First-principles data

β-Si3N4(0001) with 6.0 OH/nm² and 6.0 NH/nm², trimethoxy(propyl)silane adsorbed, A = 1.50 nm², P = 10 Pa by transition-state theory on rev-vdW-DF2//r2SCAN+rVV10 (remark: not checked against measurements; the slab has a lower form) → log10 θeq of the intact molecule at 250 °C, neglecting reactions -7.2
bare TiN(100) surface, GaCl3 adsorbed on a full inhibitor layer of aniline (bound by aniline → C6H6N* + ½ H2; 4.5 per nm²), A = 1.78 nm², P = 10 Pa by transition-state theory on rev-vdW-DF2//r2SCAN+rVV10 (remark: not checked against measurements; its electronic state is in doubt; with estimated vibrations) → log10 θeq of the intact molecule at 250 °C, neglecting reactions -6.3
bare Ru(0001), tetrakis(tert-butoxo)hafnium adsorbed on a full inhibitor layer of (dimethylamino)trimethylsilane (bound by SiMe3(NMe2) → SiC5H14N* + ½ H2; 1.9 per nm²), 1.57 nm² cell, gas at 10 Pa by transition-state theory on rev-vdW-DF2//r2SCAN+rVV10 (remark: not checked against measurements; with estimated vibrations) → log10 θeq of the intact molecule at 250 °C, neglecting reactions -11.8
dried a-SiO2 with strained, exposed Si sites and 1.4 free OH/nm², bis(ethylcyclopentadienyl)ruthenium adsorbed on a full inhibitor layer of butanethiol (bound by BuSH → C4H9S* + H*; 0.7 per nm²), A = 1.45 nm², P = 10 Pa by transition-state theory on ωB97M-V//r2SCAN+rVV10 (remark: not checked against measurements; one patch of a glass that a learned potential made; the slab has a lower form; with estimated vibrations) → log10 θeq of the intact molecule at 250 °C, neglecting reactions -4.9
bare Mo(110), MoF6 adsorbed on a full inhibitor layer of butanethiol (bound by BuSH → C4H9S* + ½ H2; 5.9 per nm²), 1.54 nm² cell, gas at 10 Pa by transition-state theory on optB88-vdW//r2SCAN+rVV10 (remark: not checked against measurements; each molecule is taken to wait as the bound ion; the adsorbed precursor is ionized, so this holds only at about one per cell; with estimated vibrations) → log10 θeq of the intact molecule at 400 °C, neglecting reactions -1.6
clean (100) facet of Cu, HfCl4 adsorbed on a full inhibitor layer of butanethiol (bound by BuSH → C4H9S* + ½ H2; 5.9 per nm²), A = 1.01 nm², P = 10 Pa by transition-state theory on optB88-vdW//r2SCAN+rVV10 (remark: not checked against measurements; with estimated vibrations) → log10 θeq of the intact molecule at 250 °C, neglecting reactions -9.1
hydroxylated (-111) surface of monoclinic HfO2 with terminal and bridging OH coverages of 2.3 and 2.3 nm⁻², respectively, MoO2Cl2 adsorbed on a full inhibitor layer of butanethiol (bound by BuSH + OH* → C4H9S* + H2O; 3.8 per nm²), A = 1.31 nm², P = 10 Pa by transition-state theory on HSE06-D3(BJ)//r2SCAN+rVV10 (remark: not checked against measurements; with estimated vibrations) → log10 θeq of the intact molecule at 400 °C, neglecting reactions -3.3
clean (110) facet of W, MoCl5 adsorbed on a full inhibitor layer of 1,2-ethanedithiol (bound by ethanedithiol → C2H5S2* + ½ H2; 3.4 per nm²), A = 1.48 nm², P = 10 Pa by transition-state theory on optB88-vdW//r2SCAN+rVV10 (remark: not checked against measurements; the adsorbed precursor is ionized, so this holds only at about one per cell; with estimated vibrations) → log10 θeq of the intact molecule at 400 °C, neglecting reactions 0.0
amorphous TiO2 with 4.1 OH per nm², carrying the product of O-H* + MoO2(acac)2 → O-MoO2(acac)* + Hacac, H2 adsorbed, 1.46 nm² cell, gas at 10 Pa by transition-state theory on ωB97M-V//r2SCAN+rVV10 (remark: not checked against measurements; one patch of a glass that a learned potential made; the precursor's own reaction is doubtful) → log10 θeq of the intact molecule at 250 °C, neglecting reactions -8.0
hydroxylated hexagonal La2O3(0001) (10.0 OH/nm²), bis(ethylcyclopentadienyl)ruthenium adsorbed, A = 1.20 nm², P = 10 Pa by transition-state theory on optB88-vdW//r2SCAN+rVV10 (remark: not checked against measurements; the slab has a lower form; the surface has many forms, and lower ones may exist) → log10 θeq of the intact molecule at 250 °C, neglecting reactions -4.1
disordered RuO2 layer on Ru(0001), with 3.8 OH per nm² (a model of ruthenium's native oxide), dichlorobis(cyclopentadienyl)hafnium adsorbed, A = 1.57 nm², P = 10 Pa by transition-state theory on rev-vdW-DF2//r2SCAN+rVV10 (remark: not checked against measurements; includes a rearrangement of the surface; its electronic state is in doubt; one patch of a glass that a learned potential made) → log10 θeq of the intact molecule at 250 °C, neglecting reactions -3.4
amorphous MoO3 with an OH density of 4.1 nm⁻², as a model of native Mo oxide, tetrakis(dimethylamido)hafnium adsorbed on a full inhibitor layer of pyridine (bound by pyridine → C5H4N* + H*; 2.0 per nm²), less one molecule per cell,, A = 1.46 nm², P = 10 Pa by transition-state theory on rev-vdW-DF2//r2SCAN+rVV10 (remark: not checked against measurements; one patch of a glass that a learned potential made; with estimated vibrations) → log10 θeq of the intact molecule at 250 °C, neglecting reactions -7.2
distorted bare cubic TaN(100) surface, tetrakis(dimethylamido)hafnium adsorbed on a full inhibitor layer of ethanol (bound by EtOH → C2H5O* + ½ H2; 7.8 per nm²), less one molecule per cell,, A = 1.54 nm², P = 10 Pa by transition-state theory on optB88-vdW//r2SCAN+rVV10 (remark: not checked against measurements; its electronic state is in doubt; the ideal slab's distortion is peculiar to this cell; with estimated vibrations) → log10 θeq of the intact molecule at 250 °C, neglecting reactions -7.5
bare CoSi2(111) with the surface stacking sequence Si/Co/Si, MoO2Cl2 adsorbed on a full inhibitor layer of butanethiol (bound by BuSH → C4H9S* + H*; 3.6 per nm²), less one molecule per cell,, A = 1.10 nm², P = 10 Pa by transition-state theory on rev-vdW-DF2//r2SCAN+rVV10 (remark: not checked against measurements; with estimated vibrations) → log10 θeq of the intact molecule at 400 °C, neglecting reactions -1.0
uncovered WC(0001) terminated by W, bis(ethylcyclopentadienyl)ruthenium adsorbed on a full inhibitor layer of (dimethylamino)trimethylsilane (bound by SiMe3(NMe2) → SiC4H12N* + CH3*; 1.1 per nm²), A = 0.88 nm², P = 10 Pa by transition-state theory on rev-vdW-DF2//r2SCAN+rVV10 (remark: not checked against measurements; crowded by its periodic images; with estimated vibrations) → log10 θeq of the intact molecule at 250 °C, neglecting reactions -6.9
a-Al2O3 with a surface OH coverage of 7.2 per nm², bis(acetylacetonato)dioxomolybdenum adsorbed on a full inhibitor layer of aniline (bound by aniline + OH* → C6H6N* + H2O; 4.5 per nm²), less one molecule per cell,, A = 1.11 nm², P = 10 Pa by transition-state theory on HSE06-D3(BJ)//r2SCAN+rVV10 (remark: not checked against measurements; crowded by its periodic images; one patch of a glass that a learned potential made; the slab has a lower form; with estimated vibrations) → log10 θeq of the intact molecule at 250 °C, neglecting reactions -6.4